DFT results

Compound; Space group; System; Functional; Remark; εzz (z normal to the (001) plane) [%]
Hf2ZrTiO8; P-42m; -1.2% biaxial strain in the (001) plane; r2SCAN; -; 0.988
intermetallic NiCu₂Al; P2/m; +0.5% equibiaxial strain in (001); PBE; doubtful; -0.302
intermetallic Fe₃Co₂Pt; P4/mmm; -2.25% equibiaxial strain in (001); PBEsol; -; 3.715
lead copper oxide (PbCuO₂); P4/nmm; +1.6% equibiaxial strain in (001); rev-vdW-DF2; -; -1.379
Ga7AlP8; P-4m2; -2.4% biaxial strain in the (001) plane; PBEsol; -; 2.156
zirconium niobium oxide (ZrNbO₄); P4̄m2; -1.5% equibiaxial strain in (001); r2SCAN; -; 0.840
intermetallic VRh₂Sn; I4/mmm; -0.5% equibiaxial strain in (001); r2SCAN; -; 0.533
umangite (Cu₃Se₂); -; +1.5% equibiaxial strain in (001); PBEsol; -; -1.845
MgZn3O4; I-42m; +1.2% biaxial strain in the (001) plane; PBEsol; -; -1.920
intermetallic Ag₂CuAl₉; P4/mmm; +1.6% equibiaxial strain in (001); r2SCAN; -; -1.396
Sr₃Fe₂O₅Br₂; I4/mmm; +0.5% equibiaxial strain in (001); PBE+D3(BJ); not the ground state; -0.698
intermetallic Mn₃Co; P4/mmm; +3% equibiaxial strain in (001); PBE; doubtful; -2.340